First-principles data

- amorphous In-Ga-Zn-O (In:Ga:Zn = 2:3:1), O atom (bonded to 3 In and 1 Ga; 3.16 Å from the defect) at an O vacancy (charge 0; the missing O was bonded to 1 In, 1 Ga and 1 Zn; nearest metals In at 1.8 Å, Ga at 2.0 Å, Zn at 2.2 Å, In at 3.3 Å and In at 3.5 Å): r2SCAN meta-GGA (remark: not checked against measurements; a learned potential made the glass; includes a lasting rearrangement of the glass; with the core hole its sign may differ) O 1s BE shift (initial state only) vs. mean O BE of the defect-free film 0.75 eV, initial-state O 1s core-level binding energy shift relative to the same atom in the defect-free structure -0.23 eV
- amorphous oxide of In and Zn in the atomic ratio 1:2, O atom (neighbours Zn at 1.96 Å (which has 4 O), In at 2.06 Å (5 O), Zn at 2.20 Å (4 O), In at 2.38 Å (6 O); 2.43 Å from the defect) at interstitial H (charge -1; as H on metal; nearest metals Zn at 1.7 Å, Zn at 2.0 Å, In at 2.0 Å, In at 2.8 Å and Zn at 3.3 Å): r2SCAN meta-GGA (remark: not checked against measurements; a learned potential made the glass; it may ionize in a larger cell; usually not the lowest form at this charge; without the cell's charged background, about 0.2 eV higher per unit of positive charge; with the core hole its sign may differ) O 1s BE shift (initial state only) vs. mean O BE of the defect-free film -0.01 eV, initial-state O 1s core-level binding energy shift relative to the same atom in the defect-free structure -0.75 eV
- amorphous In-Ga-Zn-O (In:Ga:Zn = 1:3:6), O atom (bonded to 1 In, 1 Ga and 2 Zn; 3.37 Å from the defect) at interstitial H (charge +1; as a hydroxyl; nearest metals Ga at 2.4 Å, Zn at 2.6 Å, Zn at 2.6 Å, Ga at 2.8 Å and Zn at 3.1 Å): r2SCAN meta-GGA (remark: not checked against measurements; a learned potential made the glass; without the cell's charged background, about 0.2 eV higher per unit of positive charge; with the core hole its sign may differ) O 1s BE shift (initial state only) vs. mean O BE of the defect-free film 0.35 eV, initial-state O 1s core-level binding energy shift relative to the same atom in the defect-free structure 0.20 eV
- amorphous In-Ga-Zn-O (In:Ga:Zn = 1:4:1), O atom (bonded to 1 In, 1 Ga and 2 Zn; 2.99 Å from the defect) at interstitial H (charge -1; as H on metal; nearest metals Ga at 1.6 Å, Zn at 2.7 Å, Ga at 3.1 Å, Ga at 3.2 Å and Zn at 3.3 Å): r2SCAN meta-GGA (remark: not checked against measurements; a learned potential made the glass; usually not the lowest form at this charge; without the cell's charged background, about 0.2 eV higher per unit of positive charge; with the core hole its sign may differ) O 1s BE shift (initial state only) vs. mean O BE of the defect-free film 0.02 eV, initial-state O 1s core-level binding energy shift relative to the same atom in the defect-free structure 0.04 eV
- amorphous In-Ga-Zn-O (In:Ga:Zn = 2:1:3), O atom (bonded to 1 In, 1 Ga and 2 Zn; 2.80 Å from the defect) at an O vacancy holding one H (charge +1; as H on metal; the missing O was bonded to 2 In and 2 Zn; nearest metals Zn at 2.0 Å, In at 2.3 Å, In at 2.3 Å, Zn at 3.0 Å and Zn at 3.1 Å): r2SCAN meta-GGA (remark: not checked against measurements; a learned potential made the glass; without the cell's charged background, about 0.2 eV higher per unit of positive charge; with the core hole its sign may differ) O 1s BE shift (initial state only) vs. mean O BE of the defect-free film 0.84 eV, initial-state O 1s core-level binding energy shift relative to the same atom in the defect-free structure 0.06 eV
- amorphous Ga-Zn oxide (Ga:Zn = 5:1), O atom (bonded to 3 Ga; to 4 Ga without the defect; 3.06 Å from the defect) at interstitial H (charge -1; as a hydroxyl; nearest metals Ga at 2.3 Å, Ga at 2.5 Å, Ga at 2.6 Å, Zn at 2.7 Å and Ga at 2.9 Å): r2SCAN meta-GGA (remark: not checked against measurements; a learned potential made the glass; metals trap two of the electrons; without the cell's charged background, about 0.2 eV higher per unit of positive charge; with the core hole its sign may differ) O 1s BE shift (initial state only) vs. mean O BE of the defect-free film 0.63 eV, initial-state O 1s core-level binding energy shift relative to the same atom in the defect-free structure -0.29 eV
- amorphous In-Ga oxide (In:Ga = 1:2), O atom (bonded to 1 In and 3 Ga; 3.99 Å from the defect) at an O vacancy holding one H (charge +1; as H on metal; the missing O was bonded to 1 In and 2 Ga; nearest metals Ga at 1.8 Å, Ga at 1.9 Å, In at 2.1 Å, Ga at 3.0 Å and Ga at 3.3 Å): r2SCAN meta-GGA (remark: not checked against measurements; a learned potential made the glass; without the cell's charged background, about 0.2 eV higher per unit of positive charge; with the core hole its sign may differ) O 1s BE shift (initial state only) vs. mean O BE of the defect-free film 0.30 eV, initial-state O 1s core-level binding energy shift relative to the same atom in the defect-free structure 0.00 eV
- amorphous oxide of Ga and Zn in the atomic ratio 2:1, O atom (bonded to 1 Ga and 3 Zn; 3.20 Å from the defect) at interstitial H (charge +1; as a hydroxyl; nearest metals Zn at 2.4 Å, Zn at 2.5 Å, Ga at 2.6 Å, Zn at 2.7 Å and Ga at 3.0 Å): r2SCAN meta-GGA (remark: not checked against measurements; a learned potential made the glass; includes a lasting rearrangement of the glass; without the cell's charged background, about 0.2 eV higher per unit of positive charge; with the core hole its sign may differ) O 1s BE shift (initial state only) vs. mean O BE of the defect-free film 0.43 eV, initial-state O 1s core-level binding energy shift relative to the same atom in the defect-free structure -0.12 eV
- amorphous oxide of In and Zn in the atomic ratio 5:1, O atom (bonded to 3 In and 1 Zn; 2.76 Å from the defect) at an O vacancy (charge +2; the missing O was bonded to 3 In; nearest metals In at 2.2 Å, In at 2.4 Å, In at 2.7 Å, Zn at 2.9 Å and In at 3.4 Å): r2SCAN meta-GGA (remark: not checked against measurements; a learned potential made the glass; without the cell's charged background, about 0.2 eV higher per unit of positive charge; with the core hole its sign may differ) O 1s BE shift (initial state only) vs. mean O BE of the defect-free film 0.09 eV, initial-state O 1s core-level binding energy shift relative to the same atom in the defect-free structure 0.31 eV
- amorphous oxide of In and Ga in the atomic ratio 2:1, O atom (bonded to 3 In and 1 Ga; to 2 In and 1 Ga without the defect; 2.68 Å from the defect) at interstitial H (charge -1; as H on metal; nearest metals In at 1.7 Å, Ga at 2.6 Å, In at 2.8 Å, In at 3.0 Å and In at 3.4 Å): r2SCAN meta-GGA (remark: not checked against measurements; a learned potential made the glass; usually not the lowest form at this charge; includes a lasting rearrangement of the glass; without the cell's charged background, about 0.2 eV higher per unit of positive charge; with the core hole its sign may differ) O 1s BE shift (initial state only) vs. mean O BE of the defect-free film 0.48 eV, initial-state O 1s core-level binding energy shift relative to the same atom in the defect-free structure 0.13 eV
- amorphous In-Ga-Zn-O (In:Ga:Zn = 3:1:2), O atom (bonded to 3 In and 1 Ga; 3.52 Å from the defect) at interstitial H (charge -1; as H on metal; nearest metals Zn at 1.7 Å, In at 1.9 Å, In at 2.2 Å, In at 2.8 Å and In at 3.2 Å): r2SCAN meta-GGA (remark: not checked against measurements; a learned potential made the glass; usually not the lowest form at this charge; without the cell's charged background, about 0.2 eV higher per unit of positive charge; with the core hole its sign may differ) O 1s BE shift (initial state only) vs. mean O BE of the defect-free film -0.28 eV, initial-state O 1s core-level binding energy shift relative to the same atom in the defect-free structure -0.01 eV
- amorphous Ga-Zn oxide (Ga:Zn = 1:1), O atom (bonded to 1 Ga and 3 Zn; 3.82 Å from the defect) at an O vacancy (charge +2; the missing O was bonded to 1 Ga and 2 Zn; nearest metals Zn at 1.9 Å, Ga at 2.4 Å, Zn at 2.4 Å, Ga at 2.7 Å and Zn at 2.8 Å): r2SCAN meta-GGA (remark: not checked against measurements; a learned potential made the glass; without the cell's charged background, about 0.2 eV higher per unit of positive charge; with the core hole its sign may differ) O 1s BE shift (initial state only) vs. mean O BE of the defect-free film 0.41 eV, initial-state O 1s core-level binding energy shift relative to the same atom in the defect-free structure -0.19 eV
- amorphous In-Ga-Zn-O (In:Ga:Zn = 3:2:1), O atom (bonded to 2 In and 1 Ga; 2.77 Å from the defect) at interstitial H (charge -1; as a hydroxyl; nearest metals Ga at 2.3 Å, Ga at 2.6 Å, Zn at 2.6 Å, Ga at 2.7 Å and In at 2.9 Å): r2SCAN meta-GGA (remark: not checked against measurements; a learned potential made the glass; it may ionize in a larger cell; metals trap two of the electrons, and in HSE06 such forms are almost never as stable as charge +1; without the cell's charged background, about 0.2 eV higher per unit of positive charge; with the core hole its sign may differ) O 1s BE shift (initial state only) vs. mean O BE of the defect-free film 0.45 eV, initial-state O 1s core-level binding energy shift relative to the same atom in the defect-free structure 0.10 eV
- amorphous oxide of In and Zn in the atomic ratio 2:1, O atom (bonded to 3 In; 2.96 Å from the defect) at an O vacancy holding one H (charge +1; as H on metal; the missing O was bonded to 3 In; nearest metals In at 1.7 Å, In at 2.0 Å, In at 3.3 Å, Zn at 3.5 Å and In at 3.6 Å): r2SCAN meta-GGA (remark: not checked against measurements; a learned potential made the glass; includes a lasting rearrangement of the glass; without the cell's charged background, about 0.2 eV higher per unit of positive charge; with the core hole its sign may differ) O 1s BE shift (initial state only) vs. mean O BE of the defect-free film 0.34 eV, initial-state O 1s core-level binding energy shift relative to the same atom in the defect-free structure 0.23 eV
- amorphous In-Ga-Zn-O (In:Ga:Zn = 5:1:3), O atom (bonded to 2 In, 1 Ga and 1 Zn; 3.59 Å from the defect) at an O vacancy holding one H (charge -1; as H on metal; the missing O was bonded to 3 In and 1 Zn; nearest metals In at 1.6 Å, In at 2.0 Å, Zn at 2.1 Å, In at 2.7 Å and In at 3.4 Å): r2SCAN meta-GGA (remark: not checked against measurements; a learned potential made the glass; it may ionize in a larger cell; metals trap two of the electrons, and in HSE06 such forms are almost never as stable as charge +1; without the cell's charged background, about 0.2 eV higher per unit of positive charge; with the core hole its sign may differ) O 1s BE shift (initial state only) vs. mean O BE of the defect-free film -0.07 eV, initial-state O 1s core-level binding energy shift relative to the same atom in the defect-free structure -0.04 eV
- amorphous oxide of In and Zn in the atomic ratio 1:5, O atom (bonded to 4 Zn; 3.50 Å from the defect) at an O vacancy (charge 0; the missing O was bonded to 4 Zn; nearest metals Zn at 1.7 Å, Zn at 1.7 Å, Zn at 1.8 Å, Zn at 2.4 Å and Zn at 3.2 Å): r2SCAN meta-GGA (remark: not checked against measurements; a learned potential made the glass; with the core hole its sign may differ) O 1s BE shift (initial state only) vs. mean O BE of the defect-free film -0.16 eV, initial-state O 1s core-level binding energy shift relative to the same atom in the defect-free structure -0.16 eV
- amorphous In-Ga-Zn oxide (In:Ga:Zn = 1:2:1), O atom (bonded to 1 In, 1 Ga and 1 Zn; 3.72 Å from the defect) at an O vacancy holding one H (charge +1; as H on metal; the missing O was bonded to 1 In and 2 Ga; nearest metals Ga at 1.6 Å, Ga at 2.8 Å, In at 2.8 Å, In at 2.9 Å and Zn at 3.2 Å): r2SCAN meta-GGA (remark: not checked against measurements; a learned potential made the glass; without the cell's charged background, about 0.2 eV higher per unit of positive charge; with the core hole its sign may differ) O 1s BE shift (initial state only) vs. mean O BE of the defect-free film -0.20 eV, initial-state O 1s core-level binding energy shift relative to the same atom in the defect-free structure -0.01 eV
- amorphous In-Ga-Zn-O (In:Ga:Zn = 1:3:2), O atom (bonded to 1 In, 1 Ga and 2 Zn; 3.07 Å from the defect) at an O vacancy holding one H (charge +1; as H on metal; the missing O was bonded to 2 In and 1 Ga; nearest metals In at 1.9 Å, In at 2.1 Å, Ga at 2.8 Å, Zn at 3.3 Å and Ga at 3.4 Å): r2SCAN meta-GGA (remark: not checked against measurements; a learned potential made the glass; without the cell's charged background, about 0.2 eV higher per unit of positive charge; with the core hole its sign may differ) O 1s BE shift (initial state only) vs. mean O BE of the defect-free film 0.36 eV, initial-state O 1s core-level binding energy shift relative to the same atom in the defect-free structure 0.12 eV
- amorphous Ga-Zn oxide (Ga:Zn = 1:2), O atom (bonded to 1 Ga and 2 Zn; to 1 Ga and 3 Zn without the defect; 1.58 Å from the defect) at an O vacancy holding two H (charge +2; as one H on metal and a hydroxyl; the missing O was bonded to 1 Ga and 3 Zn; nearest metals Zn at 1.7 Å, Zn at 2.0 Å, Zn at 2.9 Å, Ga at 3.0 Å and Zn at 3.1 Å): r2SCAN meta-GGA (remark: not checked against measurements; a learned potential made the glass; includes a lasting rearrangement of the glass; without the cell's charged background, about 0.2 eV higher per unit of positive charge; with the core hole its sign may differ) O 1s BE shift (initial state only) vs. mean O BE of the defect-free film -0.46 eV, initial-state O 1s core-level binding energy shift relative to the same atom in the defect-free structure 0.21 eV
- low-density amorphous structure of InGaZnO4 at 5.53 grams per cubic centimetre, O atom (bonded to 1 In, 1 Ga and 2 Zn; 3.60 Å from the defect) at two interstitial H from a split H2 (charge 0; as one H on metal and a hydroxyl; the metals nearest to either H are Zn at 1.6 Å, Ga at 2.4 Å, Zn at 2.5 Å, Ga at 2.6 Å and Zn at 2.7 Å): r2SCAN meta-GGA (remark: not checked against measurements; a learned potential made the glass; with the core hole its sign may differ) O 1s BE shift (initial state only) vs. mean O BE of the defect-free film -0.65 eV, initial-state O 1s core-level binding energy shift relative to the same atom in the defect-free structure -0.07 eV
- amorphous oxide of In and Ga in the atomic ratio 1:5, O atom (bonded to 3 Ga; 2.50 Å from the defect) at interstitial H (charge -1; as H on metal; nearest metals Ga at 1.6 Å, Ga at 2.3 Å, Ga at 2.4 Å, Ga at 2.9 Å and In at 3.2 Å): r2SCAN meta-GGA (remark: not checked against measurements; a learned potential made the glass; usually not the lowest form at this charge; without the cell's charged background, about 0.2 eV higher per unit of positive charge; with the core hole its sign may differ) O 1s BE shift (initial state only) vs. mean O BE of the defect-free film -0.12 eV, initial-state O 1s core-level binding energy shift relative to the same atom in the defect-free structure 0.09 eV
- amorphous Ga-Zn oxide (Ga:Zn = 1:5), O atom (bonded to 1 Ga and 3 Zn; 2.71 Å from the defect) at interstitial H (charge -1; as H on metal; nearest metals Zn at 1.7 Å, Zn at 1.8 Å, Zn at 2.9 Å, Zn at 3.0 Å and Ga at 3.1 Å): r2SCAN meta-GGA (remark: not checked against measurements; a learned potential made the glass; usually not the lowest form at this charge; without the cell's charged background, about 0.2 eV higher per unit of positive charge; with the core hole its sign may differ) O 1s BE shift (initial state only) vs. mean O BE of the defect-free film 0.13 eV, initial-state O 1s core-level binding energy shift relative to the same atom in the defect-free structure -0.24 eV
- amorphous In-Ga-Zn-O (In:Ga:Zn = 2:1:2), O atom (bonded to 2 In, 1 Ga and 1 Zn; 3.42 Å from the defect) at interstitial H (charge -1; as H on metal; nearest metals Zn at 1.6 Å, In at 1.9 Å, Ga at 3.4 Å, Zn at 3.5 Å and Zn at 3.5 Å): r2SCAN meta-GGA (remark: not checked against measurements; a learned potential made the glass; usually not the lowest form at this charge; without the cell's charged background, about 0.2 eV higher per unit of positive charge; with the core hole its sign may differ) O 1s BE shift (initial state only) vs. mean O BE of the defect-free film 0.37 eV, initial-state O 1s core-level binding energy shift relative to the same atom in the defect-free structure -0.31 eV
- amorphous oxide of In and Zn in the atomic ratio 1:3, O atom (bonded to 1 In and 3 Zn; 3.59 Å from the defect) at an O vacancy (charge +2; the missing O was bonded to 2 In and 1 Zn; nearest metals In at 2.4 Å, In at 2.4 Å, Zn at 2.7 Å, Zn at 3.0 Å and Zn at 3.4 Å): r2SCAN meta-GGA (remark: not checked against measurements; a learned potential made the glass; without the cell's charged background, about 0.2 eV higher per unit of positive charge; with the core hole its sign may differ) O 1s BE shift (initial state only) vs. mean O BE of the defect-free film -0.52 eV, initial-state O 1s core-level binding energy shift relative to the same atom in the defect-free structure -0.14 eV
- amorphous In-Ga-Zn-O (In:Ga:Zn = 1:1:2), O atom (bonded to 1 In, 1 Ga and 2 Zn; 3.86 Å from the defect) at interstitial H (charge -1; as a hydroxyl; nearest metals Ga at 2.3 Å, Ga at 2.4 Å, In at 2.8 Å, In at 2.8 Å and Zn at 2.9 Å): r2SCAN meta-GGA (remark: not checked against measurements; a learned potential made the glass; it may ionize in a larger cell; metals trap two of the electrons, and in HSE06 such forms are almost never as stable as charge +1; includes a lasting rearrangement of the glass; without the cell's charged background, about 0.2 eV higher per unit of positive charge; with the core hole its sign may differ) O 1s BE shift (initial state only) vs. mean O BE of the defect-free film 0.19 eV, initial-state O 1s core-level binding energy shift relative to the same atom in the defect-free structure -0.14 eV